Calculated properties

According to r²SCAN on HSE06 geometries, Ca<sub>Al</sub>-Ca<sub>Al</sub> in AlN (charge 0, spin 1, about C1 symmetry, nucleus: Al with 4 N at 1.85 to 1.95 Å, 4.93 Å from the atom with the most spin) has an e²qQ/h of ²⁷Al of 9.11 MHz and a Voronoi spin population of the atom of -0.002 electrons.
At the PBEsol on HSE06 geometries level, the Nb<sub>Al</sub> defect in α-Al<sub>2</sub>O<sub>3</sub> (space group R-3c) (charge -1, spin 3/2, about C3 symmetry, nucleus: Al with 6 O at 1.87 to 1.98 Å, 2.68 Å from the atom with the most spin) shows an e²qQ/h of ²⁷Al of 1.60 MHz and a Voronoi spin population of the atom of 0.019 electrons.